DFT results

r²SCAN run on amorphous In-Zn oxide (In:Zn = 1:2), O atom (neighbours Zn at 1.94 Å (which has 4 O), Zn at 1.97 Å (4 O), Zn at 2.00 Å (4 O), In at 2.19 Å (4 O); 3.15 Å from the defect) at an O vacancy (charge 0; the missing O was bonded to 1 In and 3 Zn; nearest metals Zn at 1.6 Å, In at 1.6 Å, Zn at 2.2 Å, Zn at 2.8 Å and In at 3.3 Å) (remark: not checked against measurements; a learned potential made the glass; it may ionize in a larger cell; with the core hole its sign may differ) finished: initial-state O 1s core-level binding energy shift relative to the O average in the defect-free film = -0.08 eV, initial-state ΔBE(O 1s) vs. the same atom without the defect = -0.54 eV
DD-r²SCAN run on monoclinic HfO2, H–Sr complex (H_{i}–Sr_{Hf}), most favourable atomic arrangement for each defect charge (remark: the pair may not be bound; not checked against measurements) finished: trap level E_t − E_v (−1/−3) = 4.95 eV, pressure derivative of the (-1/-3) level position above the valence-band maximum = 17 meV/GPa, pressure dependence of the (-1/-3) level depth below E_C, d(E_C − E_T)/dP = -9 meV/GPa
LAK on r²SCAN geometries run on amorphous Ga-Zn oxide (Ga:Zn = 2:1), O atom (bonded to 2 Ga and 1 Zn; 3.83 Å from the defect) at interstitial H (charge -1; as a hydroxyl; nearest metals Ga at 2.4 Å, Ga at 2.6 Å, Ga at 2.9 Å, Zn at 3.0 Å and Ga at 3.1 Å) (remark: such values missed their lab check; a learned potential made the glass; metals trap two of the electrons) finished: ¹⁷O quadrupole coupling constant (C_Q) = 5.16 MHz
rev-vdW-DF2//r²SCAN+rVV10 run on clean GaAs(110) surface, etch step *AsH2 + *AsH → *As + AsH3(g) (AsH3 forming from AsH2 and a neighbouring AsH; once the site has reacted with 3 HBr), periodic slab with a lateral area of 1.35 nm² (remark: not checked against measurements; a better way to the gas may need less; the initial surface may have a lower form) finished: overall activation barrier including desorption (largest uphill energy difference from any state to a later one) = 1.18 eV
ωB97M-V//r²SCAN+rVV10 run on (10-14) facet of MnCl2, reaction Mn(NH2)* + Cl* → Mn vacancy + MnCl(NH2)(g) at a top Mn atom (originally bonded to 5 Cl), lateral cell area of 1.58 nm² (remark: not checked against measurements) finished: desorption energy of the volatile etch product = 3.46 eV
HSE06 on r²SCAN geometries run on AlAs:Sn (F-43m, N_Sn = 6.8×10²⁰ cm⁻³, 3.12% of Al sites), periodic dopants in the neutral charge state, lattice vectors of the r2SCAN-relaxed undoped host, spin-orbit effects omitted (remark: not checked against measurements; its carriers are neither clearly free nor bound) finished: E_V(doped) − E_V(undoped) with the host cores aligned = -0.019 eV, spectral weight P_Km(k) of the valence band edge state = 99 %, tin character of the valence band edge = 1.2 %, shift of the conduction band minimum on doping, referenced to the host atomic cores = -0.043 eV, unfolded weight at the conduction band edge E_c = 99 %, CBM weight on Sn = 4.4 %
BEEF-vdW on rev-vdW-DF2 geometries run on bare rutile TiO2(110), ordered monolayer of the sulfonic acid C12H26O3S (R-SO3H → RSO3* + H*, R = dodecyl, H* on a surface anion), packing density 2.61 molecules/nm², 1 per supercell (remark: this kind of calculation missed its lab check; sensitive to the slab's thickness; such changes were mostly too negative) finished: work function shift relative to the uncoated surface, from the vacuum potential step in the absence of band bending = -0.60 eV
rev-vdW-DF2 run on adsorbed CH3CH(CH3)NCHCHNC(CH2)CH3 on Ni–Si-terminated NiSi(010) (lattice constants ordered b < a < c) finished: d_min(C–Si), adsorbate C to surface Si = 2.01 Å, d_min(N–Si), adsorbate N to surface Si = 1.88 Å, d_min(N–Ni), adsorbate N to surface Ni = 2.01 Å, length of the longest C-C bond within the adsorbed species = 1.53 Å, longest intra-adsorbate C-N bond length = 1.49 Å
RPBE//rev-vdW-DF2 run on reaction ScCp2Cl(g) + SiH3CH3(g) → ScSi(s) + 29/14 CpH(g) + 9/14 CH4(g) + HCl(g) (remark: this method missed its lab check, putting depositions too far uphill) finished: E_elec(products) − E_elec(reactants) = 2.38 eV, reaction Gibbs energy at 200 °C with all gaseous species at partial pressures of 1 bar = 1.35 eV, reaction Gibbs energy at 300 °C with all gaseous species at partial pressures of 1 bar = 1.13 eV, reaction Gibbs energy at 400 °C with all gaseous species at partial pressures of 1 bar = 0.92 eV
RPBE//rev-vdW-DF2 run on Si3H8* on Co/Si-terminated CoSi(100) bearing 3.2 pre-adsorbed N,N′-dimethylacetamidinate (Me-amd) ligands per nm², 1.56 nm² cell, Me-amd: N,N'-dimethylacetamidinate (remark: the same calculation in rev-vdW-DF2 missed its lab check on clean surfaces; it may split as it lands; the layer has a lower arrangement that the search missed) finished: binding energy to the surface (negative if bound) = 0.98 eV
HSE06 ΔSCF on r²SCAN geometries run on amorphous Ga-Zn-O with Ga:Zn = 5:1, O atom (neighbours Ga at 1.91 Å (which has 5 O), Zn at 1.92 Å (5 O), Ga at 2.07 Å (5 O), Zn at 2.13 Å (5 O); 3.68 Å from the defect) at an O vacancy (charge 0; the missing O was bonded to 3 Ga; nearest metals Ga at 1.6 Å, Ga at 1.7 Å, Ga at 2.1 Å, Zn at 2.8 Å and Ga at 3.0 Å) (remark: not checked against measurements; a learned potential made the glass) finished: O 1s core-level binding energy shift relative to the O average in the defect-free film = -1.21 eV
PBE0-D3(BJ)/SMD//B3LYP-D4 run on the aqueous cleavage of the Al-N bond of Al(OH)2(H2O)-NHAl(OH)2(H2O) (a cluster model of AlN) by HF with H3O⁺, 3 further explicit waters, etchant at 1 mol/L, its parts already together, a path on which the metal first binds the new group (remark: this method missed its lab check; includes the metal's uptake of water; the metal may hold too few waters; forms with a further bridge, which can be much lower, were left out) finished: ΔG‡(TS1) vs. separated reactants (Al–F formation, 25 °C) = -34.4 kJ mol⁻¹, relative Gibbs energy of the post-reaction complex (25 °C, separated reactants as zero) = -135.4 kJ mol⁻¹